C17H14ClFN2O [P-1]
functional: r2SCAN + spin-orbit coupling
spin-splitting energy ΔE (VB): 0.00 meV
valence-band spin-splitting constant: 0.00 eV Å
conduction band spin-splitting energy: 0.00 meV
spin-splitting parameter α of the conduction band: 0.00 eV Å

tetragonal AlTiNbO6 [P42nm]
functional: r2SCAN + spin-orbit coupling
spin-splitting energy ΔE (VB): 0.00 meV
conduction band spin-splitting energy: 0.00 meV

CoPS [Pca21]
functional: r2SCAN + spin-orbit coupling
spin-splitting energy ΔE (VB): 6 meV
conduction band spin-splitting energy: 11 meV

CsNa2TeCl [Cmcm]
functional: r2SCAN + spin-orbit coupling
spin-splitting energy ΔE (VB): 0.00 meV
valence-band spin-splitting constant: 0.00 eV Å
conduction band spin-splitting energy: 0.00 meV
spin-splitting parameter α of the conduction band: 0.00 eV Å

rhombohedral Tl2TiW3O12 [R-3m]
functional: r2SCAN + spin-orbit coupling
spin-splitting energy ΔE (VB): 0.00 meV
valence-band spin-splitting constant: 0.00 eV Å
conduction band spin-splitting energy: 0.00 meV
spin-splitting parameter α of the conduction band: 0.00 eV Å

monoclinic LaYBr6 [C2/m]
functional: r2SCAN + spin-orbit coupling
spin-splitting energy ΔE (VB): 0.00 meV
valence-band spin-splitting constant: 0.00 eV Å
conduction band spin-splitting energy: 0.00 meV
spin-splitting parameter α of the conduction band: 0.00 eV Å

trigonal ordered Mg0.5Zn0.5MoN2 [P-3m1]
functional: r2SCAN + spin-orbit coupling
spin-splitting energy ΔE (VB): 0.00 meV
valence-band spin-splitting constant: 0.00 eV Å
conduction band spin-splitting energy: 0.00 meV
spin-splitting parameter α of the conduction band: 0.00 eV Å

cubic ordered Mg0.75Zn0.25Po [P-43m]
functional: r2SCAN + spin-orbit coupling
spin-splitting energy ΔE (VB): 0.00 meV
conduction band spin-splitting energy: 0.00 meV

CsP5 [Pmc21]
functional: r2SCAN + spin-orbit coupling
spin-splitting energy ΔE (VB): 3 meV
conduction band spin-splitting energy: 0.00 meV

triclinic C16H12N2O3 [P-1]
functional: r2SCAN + spin-orbit coupling
spin-splitting energy ΔE (VB): 0.00 meV
valence-band spin-splitting constant: 0.00 eV Å
conduction band spin-splitting energy: 0.00 meV
spin-splitting parameter α of the conduction band: 0.00 eV Å

monoclinic MgAlO(PO4) [P21/c]
functional: r2SCAN + spin-orbit coupling
spin-splitting energy ΔE (VB): 0.00 meV
valence-band spin-splitting constant: 0.00 eV Å
conduction band spin-splitting energy: 0.00 meV
spin-splitting parameter α of the conduction band: 0.00 eV Å

monoclinic BaCdB2O5 [C2]
functional: r2SCAN + spin-orbit coupling
spin-splitting energy ΔE (VB): 19 meV
conduction band spin-splitting energy: 0.00 meV

monoclinic BaTh(PO4)2 [C2]
functional: r2SCAN + spin-orbit coupling
spin-splitting energy ΔE (VB): 16 meV
valence-band spin-splitting constant: 0.16 eV Å
conduction band spin-splitting energy: 67 meV

monoclinic ordered Ba0.5Ca0.5P2O6 [P21/c]
functional: r2SCAN + spin-orbit coupling
spin-splitting energy ΔE (VB): 0.00 meV
valence-band spin-splitting constant: 0.00 eV Å
conduction band spin-splitting energy: 0.00 meV
spin-splitting parameter α of the conduction band: 0.00 eV Å

monoclinic Ba2Pb3O8 [C2/m]
functional: r2SCAN + spin-orbit coupling
spin-splitting energy ΔE (VB): 0.00 meV
valence-band spin-splitting constant: 0.00 eV Å
conduction band spin-splitting energy: 0.00 meV
spin-splitting parameter α of the conduction band: 0.00 eV Å

monoclinic Li3Ba2TaN4 [C2/c]
functional: r2SCAN + spin-orbit coupling
spin-splitting energy ΔE (VB): 0.00 meV
valence-band spin-splitting constant: 0.00 eV Å
conduction band spin-splitting energy: 0.00 meV
spin-splitting parameter α of the conduction band: 0.00 eV Å

monoclinic LiAcO(TeO3) [P21/m]
functional: r2SCAN + spin-orbit coupling
spin-splitting energy ΔE (VB): 0.00 meV
valence-band spin-splitting constant: 0.00 eV Å
conduction band spin-splitting energy: 0.00 meV
spin-splitting parameter α of the conduction band: 0.00 eV Å

ThP2O6F2 [P-3m1]
functional: r2SCAN + spin-orbit coupling
spin-splitting energy ΔE (VB): 0.00 meV
valence-band spin-splitting constant: 0.00 eV Å
conduction band spin-splitting energy: 0.00 meV
spin-splitting parameter α of the conduction band: 0.00 eV Å

monoclinic C3H5LiO4 [P21/c]
functional: r2SCAN + spin-orbit coupling
spin-splitting energy ΔE (VB): 0.00 meV
valence-band spin-splitting constant: 0.00 eV Å
conduction band spin-splitting energy: 0.00 meV
spin-splitting parameter α of the conduction band: 0.00 eV Å

monoclinic Ba6RhAs2Br3 [C2/m]
functional: r2SCAN + spin-orbit coupling
spin-splitting energy ΔE (VB): 0.00 meV
valence-band spin-splitting constant: 0.00 eV Å
conduction band spin-splitting energy: 0.00 meV
spin-splitting parameter α of the conduction band: 0.00 eV Å

cubic VIrCuGa [F-43m]
functional: r2SCAN + spin-orbit coupling
spin-splitting energy ΔE (VB): 9 meV
valence-band spin-splitting constant: 0.17 eV Å
conduction band spin-splitting energy: 0.00 meV

monoclinic RbPb3Cl7 [C2/m]
functional: r2SCAN + spin-orbit coupling
spin-splitting energy ΔE (VB): 0.00 meV
valence-band spin-splitting constant: 0.00 eV Å
conduction band spin-splitting energy: 0.00 meV
spin-splitting parameter α of the conduction band: 0.00 eV Å

Ca2SiS4 [Ama2]
functional: r2SCAN + spin-orbit coupling
spin-splitting energy ΔE (VB): 0.00 meV
conduction band spin-splitting energy: 0.00 meV

C12H10N2O [Pc]
functional: r2SCAN + spin-orbit coupling
spin-splitting energy ΔE (VB): 0.00 meV
conduction band spin-splitting energy: 0.00 meV